First-principles data

CH$_3$CH(CH$_3$)NC(CH$_3$)NC(CH$_3$)CH$_3$* on Al/Cu-terminated θ-CuAl$_2$(101) by detailed balance with unit sticking on r2SCAN+rVV10//rev-vdW-DF2 (remark: the same calculation in rev-vdW-DF2 missed its lab check on binding energies) => lg(k$_{des}$/s⁻¹) at T = 200 °C -6.4, lg(k$_{des}$/s⁻¹) at T = 300 °C -1.7, lg(k$_{des}$/s⁻¹) at T = 400 °C 1.5